crystal	space group	case	theory	remark	result
MoF6 adsorbed on fluorinated monoclinic HfO2(-111), with 18.3 F per nm²	-	coverage 0.76 per nm², intact	r²SCAN+rVV10	the surface is metastable, as it has a lower form; a bond of the surface opens	shortest bond length between an F atom of the adsorbate and an Hf atom of the surface 2.37 Å; largest change in d(Mo–F) from the free to the adsorbed molecule 0.080 Å
insertion MoOCl3(g) + SiCl2(g) → MoO(SiCl3)Cl2(g)	-	-	ωB97M-V//ωB97X-D3(BJ)	this method missed its lab check on activation energies	transition-state enthalpy at 298 K (relative to the separated reactants, doublet path, step 2 of 2) -123.7 kJ/mol
amorphous InGaZnO4	-	Ga atom (neighbours O at 1.88, 1.92, 1.97 and 2.05 Å; H at 1.63 Å; nearest metal Zn at 2.97 Å; 1.63 Å from the defect) at an O vacancy holding one H (charge -1; as H on metal; the missing O was bonded to 2 Ga and 1 Zn; nearest metals In at 2.0 Å, In at 2.1 Å, In at 2.4 Å, Ga at 2.8 Å and Ga at 3.5 Å)	LAK on r²SCAN geometries	such values missed their lab check; a learned potential made the glass; it may ionize in a larger cell; metals trap two of the electrons, and in HSE06 such forms are almost never as stable as charge +1	⁷¹Ga quadrupolar coupling constant C_Q -25.9 MHz; electric field gradient asymmetry parameter 0.30
gaseous SnEt3Cl	-	name: chlorotriethyltin	ωB97X-D3(BJ)	-	zero-point energy 5.381 eV
bare copper(111)	-	inhibitor layer of butylamine (bound by BuNH2 → C4H10N* + ½ H2), 1.48 nm² cell	RPBE//r²SCAN+rVV10	r2SCAN+rVV10 missed its lab check on layers' densities and losses; the full layer is unfavourable at 200 °C and 100 Pa	reaction energy per added molecule from 5.4 to 6.1 per nm² 0.82 eV; reaction energy per added molecule from 6.1 to 6.7 per nm² 6.07 eV
Si	-	pair made of a substitutional C atom and a substitutional Zn atom (C(Si)–Zn(Si)), charge 0, spin 1, about C3v symmetry, nucleus: C with 3 Si at 1.95 Å and 1 Zn at 2.08 Å, part of the defect, 4.04 Å from the atom with the most spin	r²SCAN on HSE06 geometries	-	spin-up minus spin-down electron count in the atom's Voronoi cell 0.016 electrons
SiO2(101) (α-cristobalite, 4.9 single silanols/nm²)	-	band of the bend of OH bonded to Si (4 modes per cell) at the reacting site after the step O-H* + SiMe3Cl → O-SiMe2Cl* + CH4, 1.6 nm² cell	rev-vdW-DF2	such values missed their lab check in r2SCAN+rVV10; the product may have lower forms	intensity-weighted average harmonic wavenumber 883 1/cm
reaction AlH2(Cp)* → AlH(Cp)* + H* on Al-terminated Al3Ta(110)	-	-	harmonic transition-state theory on r²SCAN+rVV10//rev-vdW-DF2	the same calculation in rev-vdW-DF2 missed its lab check on barriers	log10 of the rate constant of the forward reaction in s⁻¹ at 200 °C 5.2; log10 of the rate constant of the forward reaction in s⁻¹ at 300 °C 6.7; log10 of the rate constant of the forward reaction in s⁻¹ at 400 °C 7.8; log10 of the fraction of gas-phase collisions with the surface that lead to reaction at 300 °C 0.0
trigonal Ni2Al3	P-3m1	O interstitial defect (O(i))	r²SCAN + defect scattering theory	not checked against measurements; another form has nearly the same energy	direction-averaged residual resistivity per atomic percent in the dilute limit 16.5 μΩ cm per at.%; dρ_0,a/dc (c → 0) 13.0 μΩ cm per at.%; residual resistivity increase per at.% of defects along [001], dilute limit 23.5 μΩ cm per at.%
isolated W atom on suspended single-layer h-BN containing a V_B, strained 4% biaxially in tension	-	-	HSE06+rVV10 on r²SCAN+rVV10 geometries	the same calculation in r2SCAN+rVV10 missed its lab check	Eb at the lowest-energy site, relative to the free atom (positive = bound) 10.97 eV; energy at the top of the pass-through barrier, relative to the atom far from the sheet -10.30 eV; most favourable site energy, adatom on the perfect sheet taken as zero -10.57 eV; ΔETS for passing through the sheet (ref. adatom on pristine sheet) -9.90 eV
a-In–Ga–Zn–O with cation ratio In:Ga:Zn = 4:1:1	-	O atom (neighbours Zn at 2.05 Å (which has 6 O), In at 2.11 Å (5 O), In at 2.15 Å (5 O), In at 2.25 Å (6 O)), defect-free, quenched sample 1, 1 eV broadening, energy scale calibrated to ZnO's measured peak	r²SCAN with a full core hole	such values missed their lab check; a learned potential made the glass	O K-edge XANES onset energy at σ = 0.25 Mb 531.90 eV; O K-edge XAS intensity-weighted average energy (IWAE, 528–548 eV) 538.36 eV; O K-edge NEXAFS peak position (1st of 2) 534.0 eV; energy of the 2nd of 2 maxima in the oxygen K-edge X-ray absorption spectrum 536.9 eV
gaseous (ethyldimethylamine)trihydridoaluminium (AlH3(NEtMe2))	-	N atom (bonded to 3 C and Al), isolated molecule	r²SCAN+rVV10	-	min. N-C bond distance 1.48 Å; N-C bond length (max) 1.49 Å; bonded N–Al distance 2.05 Å
reaction Mo((CH3)3CN)2(N(CH3)2)2(g) + NH3(g) → Mo(s) + 5 CH3NCH2(g) + 2 CH4(g)	-	-	rev-vdW-DF2	this method missed its lab check, putting depositions too far uphill	electronic energy of reaction 5.01 eV; reaction free energy at 200 °C with each gas at 1 bar 0.74 eV; reaction free energy at 300 °C with each gas at 1 bar -0.04 eV; reaction free energy at 400 °C with each gas at 1 bar -0.82 eV
Al on the Si sublattice at the Σ5 (210)[001] symmetric tilt GB of NiSi2 with the fluorite structure	-	one solute atom per 1.30 nm²	DFT-PBEsol	not checked against measurements	segregation energy at the most stable site, relative to a substitutional site in bulk NiSi2 (negative = favorable segregation) 0.03 eV
bare ruthenium(0001)	-	reaction Ti(NMe2)4 → Ti(NMe2)3* + NMe2* (Ti(NMe2)4 = tetrakis(dimethylamido)titanium) at a full inhibitor layer of (dimethylamino)trimethylsilane (bound by SiMe3(NMe2) → SiC5H14N* + ½ H2; 1.9 per nm²), 1.57 nm² cell	r²SCAN+rVV10	not checked against measurements; the inhibitors move aside, over an unknown barrier; the top may be a constrained point on the way into the layer	apparent activation energy relative to the separated reactants 0.42 eV; transition-state destabilization by the inhibitor (positive if raised), inhibited minus uninhibited surface at their respective best sites 3.41 eV
S substituting for Co at the Σ5 (310)[001] symmetric tilt grain boundary in fluorite CoSi2	-	substituting for Co 0.3 Å from the boundary plane, one solute atom per 0.89 nm²	DFT-r2SCAN	not checked against measurements; a lower, rearranged form isn't counted	ΔE_seg from a substitutional site in bulk CoSi2 (negative = attractive) 0.22 eV
a-In–Ga–Zn–O with cation ratio In:Ga:Zn = 4:2:3	-	O atom (bonded to 2 In and 1 Zn; 3.00 Å from the defect) at interstitial H (charge -1; as H on metal; nearest metals Zn at 1.7 Å, In at 2.0 Å, Zn at 2.4 Å, Ga at 3.2 Å and In at 3.2 Å)	DFT-r2SCAN	not checked against measurements; a learned potential made the glass; usually not the lowest form at this charge; without the cell's charged background, about 0.2 eV higher per unit of positive charge; with the core hole its sign may differ	initial-state contribution to the O 1s binding energy shift from the average over O atoms in the defect-free film -0.63 eV; ΔEB(O 1s, initial state) with respect to the same site in the defect-free cell -0.31 eV
ClF3 adsorbed on bare Rh(111)	-	coverage 1.01 per nm², reacted: split into Cl (on Rh) and 3 × F (on Rh), 3 Cl-F bonds opened	vdW-DF2	-	shortest bond length between an Cl atom of the adsorbate and an Rh atom of the surface 2.54 Å
a-In-Zn-O (cation ratio In:Zn = 1:3)	-	O atom (bonded to 4 Zn at 1.90 to 2.12 Å), defect-free, quenched sample 3	r²SCAN with semicore states	such values missed their lab check; a learned potential made the glass	¹⁷O NMR quadrupolar coupling parameter C_Q -2.16 MHz
trimethylaluminium on clean GaAs(110)	-	coverage 0.74 per nm², intact	RPBE-D3//r²SCAN+rVV10	the same calculation in r2SCAN+rVV10 missed its lab check	energy of adsorption from one-half of an isolated hexamethyldialuminum molecule -0.53 eV
the gas-phase reaction IrCp(CO)(CNMe) → IrCp(CO) + CNMe	-	CNMe: methyl isocyanide	ωB97M-V//PBE0-D3(BJ)	not checked against measurements; a ground state's spin is unsure	reaction enthalpy for bond cleavage at 298 K 270.7 kJ/mol; ΔGr at 298 K and 1 bar 223 kJ/mol; ΔGr at 500 K and 1 bar 188 kJ/mol; ΔGr at 700 K and 1 bar 153 kJ/mol
W(CO)6 + bare TiN(111) (Ti-terminated) system	-	coverage 1.08 per nm², intact	r²SCAN+rVV10	this method missed its lab check; the slab's magnetism is unchecked; the slab's magnetism is probably much exaggerated	electronic adsorption energy ΔE_ads, exothermic negative -10.03 eV
PtF3* ⟶ PtF2* + F* at the Si-terminated (011) facet of PtSi (lattice constants b < a < c)	-	-	rev-vdW-DF2	this method puts whole depositions too far uphill	reaction energy for separately adsorbed reactants and products -1.18 eV
AlH2(hfac) adsorbed on Al-terminated θ-CuAl2(001)	-	hfac: hexafluoroacetylacetonate	rev-vdW-DF2	this method missed its lab check	adsorbate binding energy (negative = attractive) -2.73 eV; E_f [Al(s)/H2O(g)/CH4(g)/HF(g)/H2(g) references] 6.06 eV
a-In-Zn-O (cation ratio In:Zn = 1:5)	-	O atom (bonded to 1 In and 3 Zn; 3.15 Å from the defect) at interstitial H (charge -1; as a hydroxyl; nearest metals Zn at 2.4 Å, Zn at 2.5 Å, Zn at 2.5 Å, Zn at 2.5 Å and Zn at 2.6 Å)	DFT-r2SCAN	such values missed their lab check; a learned potential made the glass; it may ionize in a larger cell; metals trap two of the electrons, and in HSE06 such forms are almost never as stable as charge +1	¹⁷O NMR quadrupolar coupling parameter C_Q -1.79 MHz; electric field gradient asymmetry parameter 0.60
a-Si3N4	-	one Ar atom, at one cell's lowest site, centred 2.66 Å from the nearest atom of the undisturbed glass, closest contact Ar to N 2.79 Å	PBE0-D3(BJ) on r²SCAN+rVV10 geometries	not checked against measurements; a learned potential made the glass	solution energy (relative to the free gas, negative if bound) 0.92 eV
amorphous Ga2O3	-	O atom (bonded to 3 Ga; 2.65 Å from the defect) at interstitial H (charge -1; as H on metal; nearest metals Ga at 1.6 Å, Ga at 2.0 Å, Ga at 2.7 Å, Ga at 2.8 Å and Ga at 3.2 Å)	DFT-r2SCAN	not checked against measurements; a learned potential made the glass; usually not the lowest form at this charge; without the cell's charged background, about 0.2 eV higher per unit of positive charge; with the core hole its sign may differ	initial-state contribution to the O 1s binding energy shift from the average over O atoms in the defect-free film 0.26 eV; ΔEB(O 1s, initial state) with respect to the same site in the defect-free cell -0.15 eV
surface reaction AlI3_ads → AlI2_ads + I_ads on Al3Sc(111), Al/Sc termination	-	-	harmonic transition-state theory on rev-vdW-DF2	this method missed its lab check on barriers	log10 of the rate constant of the forward reaction in s⁻¹ at 200 °C 10.4; log10 of the rate constant of the forward reaction in s⁻¹ at 300 °C 10.7; log10 of the rate constant of the forward reaction in s⁻¹ at 400 °C 11.0; 300 °C reverse rate constant per site at unit coverages, log10(k/s⁻¹) 10.1; log10 of the fraction of gas-phase collisions with the surface that lead to reaction at 300 °C 0.0
Li-B co-doped wurtzite ZnO with 4.17% Li and 4.17% B on the cation sites	-	stress-free, one quasi-random Zn44Li2B2O48 cell	DFT-HSE06	not checked against measurements	open-circuit longitudinal sound velocity along the c axis 6.47 km s⁻¹
H-terminated Si(001)-(2×1) under +1.5% in-plane strain	-	reaction Sn (second layer) + Si (top layer) → Sn (top layer) + Si (second layer) (direct exchange between the top two layers; the two bonded atoms swap places directly, with no adatom or vacancy to help), 2.44 nm² cell	r²SCAN+rVV10	not checked against measurements	activation energy 2.99 eV; reverse barrier 2.88 eV
h-BN	P63/mmc	Y incorporated on the B sublattice (Y(B))	G₀W₀@r²SCAN + r²SCAN+rVV10 relaxation energies	may be too deep; less sure for a partly filled d or f shell; the host's gap may be too narrow; not converged with the cell's size; not checked against measurements	(1-/0) CTL above the VBM 5.60 eV
gaseous ZrF4(NMe3)⁺	-	doublet, in loosely held pieces, cation of: tetrafluoro(trimethylamine)zirconium	ωB97X-D3(BJ)	-	zero-point energy 3.494 eV